Formula, Method, Cu-I distance (reacting bond in the first reactant) [Å], Cu-I Mayer bond order (reacting bond in the first reactant), Hirshfeld charge on the Cu in the first reactant [e], H-O distance (reacting bond in the second reactant) [Å], H-O Mayer bond order (reacting bond in the second reactant)
gas-phase formation of Cu(OOH) and HI from CuI and H₂O₂ by protonolysis, ωB97X-D3(BJ), 2.37, 1.04, 0.36, 0.97, 0.98